- O_i near the interfaces of ZrO<sub>2</sub> with a SiO<sub>2</sub> interlayer on Si(001), 4.7 Å into the amorphous ZrO2 from interface 3, the second interface of SiO2 with ZrO2, bonded to 1 Si + 2 Zr at charge -2: TASK (remark: one site in one model; shallow levels aren't counted; includes a wider rearrangement of the stack; the defect moves or rebonds away from this site) thermodynamically stable charge state across the entire band gap of Si -2 e
- O_i near the interfaces of HfO<sub>2</sub> with a SiO<sub>2</sub> interlayer on Si(110), 2.3 Å into the amorphous HfO2 from interface 3, the second interface of SiO2 with HfO2, bonded to 3 Hf + 1 O at charge 0, bonded to 2 Hf at charge -2: r2SCAN (remark: one site in one model; shallow levels aren't counted) thermodynamically stable charge state across the entire band gap of Si -2 e